Calculated properties

HSE06 hybrid DFT run on CuAu-I ordered InGaAs2 [P-4m2], Te–vacancy complex (Te_As–V_In), an ordered alloy, in its lowest form at each charge (remark: it may have changed its form; not checked against measurements) finished: ε(-1/-2) − E_VBM at +2% biaxial (001) strain = 0.463 eV